Calculated properties

Compound & Space group & System & Theory & Remark & Result \\
\hline
PdCu6 & R-3m & - & RPBE & - & E_ad of H using RPBE -0.19 eV \\
CaNiIn2 & Cmcm & (010) surface & RPBE & - & E_ad of H using RPBE 0.02 eV; ΔE_OH* (RPBE) -1.37 eV; RPBE-calculated ΔE_ads(H) − ΔE_ads(OH) 1.39 eV \\
Pd3PrS4 & Pm-3n, No. 223 & (211) slab & RPBE & - & E_ad of H using RPBE 0.13 eV \\
Zr4SiC2 & P63/mmc & (0001) surface, slab: large & RPBE & - & E_ad of H using RPBE -1.25 eV; E_ad of N using RPBE -2.48 eV; hydrogen adsorption energy minus nitrogen adsorption energy calculated with the RPBE functional 1.233 eV \\
Al4Co5Si & P4/mmm, No. 123 & (110) slab & RPBE & - & E_ad of H using RPBE -0.484 eV; ΔE_CO* (RPBE) -1.88 eV; RPBE-calculated ΔE_ads(H) − ΔE_ads(CO) 1.39 eV \\
Cu8Mn & I4/mmm, No. 139 & (301) slab & RPBE & - & E_ad of H using RPBE -0.20 eV \\
InMg3 & R-3m, No. 166 & (0001) slab & RPBE & - & E_ad of H using RPBE -0.06 eV; ΔE_OH* (RPBE) -1.59 eV; RPBE-calculated ΔE_ads(H) − ΔE_ads(OH) 1.54 eV \\
Ti2Sn3 & Cmce & - & RPBE & −0.55 eV and +0.06 eV on other faces & E_ad of H using RPBE -0.63 eV \\
Cd15Sc & P4/mmm, No. 123 & (101) slab & RPBE & relaxed again to a volume 11% larger than its try's & E_ad of H using RPBE -0.01 eV; E_ad of O using RPBE -1.04 eV; hydrogen adsorption energy minus oxygen adsorption energy calculated with the RPBE functional 1.02 eV \\
CrAs & P63/mmc & (10-10) surface & RPBE & - & E_ad of H using RPBE -0.50 eV; ΔE_OH* (RPBE) -1.03 eV; RPBE-calculated ΔE_ads(H) − ΔE_ads(OH) 0.53 eV \\
CoHo6Te2 & Amm2, No. 38 & (010) slab & RPBE & - & E_ad of H using RPBE -0.85 eV \\
Gd4SiS3 & I4/mmm, No. 139 & (100) slab & RPBE & - & E_ad of H using RPBE 0.05 eV \\